Simulation summary

We ran PBEsol on HSE06 geometries on the molybdenum interstitial (Mo_{i}) in monoclinic HfO2 in P21/c (charge -3, spin 1/2, about C1 symmetry, nucleus: Hf with 7 O at 2.04 to 2.25 Å, 4.4 Å from the atom with the most spin) (remark: hardly checked against measurements for such a metal; this charge is never the stable one; the orbital term is left out, and may be large; the isotropic part lacks core polarization) and found that its A_iso(¹⁷⁷Hf) is 15.7 MHz and its ¹⁷⁷Hf dipolar HFC A_dip (A∥ = A_iso + 2A_dip) is 0.90 MHz.